first transition state in the aqueous oxidation of the Si-H bond of Si(SiH3)3-H (a cluster model of silicon) by H2O2, 4 further explicit waters, etchant at 1 mol/L, multistep oxidation; at this point: Si-O forms and H transfer
functional: B3LYP-D4/C-PCM
Si-H distance (bond to the leaving group): 1.500 Å
magnitude of the imaginary frequency: 380 cm-1
Si-O distance (forming bond): 1.988 Å
angle between the forming bond and the bond to the leaving group: 78 degrees

second transition state in the aqueous cleavage of the Si-H bond of SiH2(GeH3)-H (a cluster model of SiGe) by water (helped by NH3), 3 further explicit waters, etchant at 1 mol/L, associative path; at this point: Si-H breaks and H transfer
functional: B3LYP-D4/C-PCM
Si-H distance (bond to the leaving group): 1.914 Å
magnitude of the imaginary frequency: 1128 cm-1

metathesis reaction SiH3N(CH3)2 + TiCl4 → SiH2ClN(CH3)2 + TiHCl3 in the gas phase
functional: ωB97X-D3(BJ)
Si-H distance (reacting bond in the first reactant): 1.49 Å
Si-H Mayer bond order (reacting bond in the first reactant): 0.95
Hirshfeld charge on the Si in the first reactant: 0.34 e
Ti-Cl distance (reacting bond in the second reactant): 2.16 Å
Ti-Cl Mayer bond order (reacting bond in the second reactant): 1.20
Hirshfeld charge on the Ti in the second reactant: 0.42 e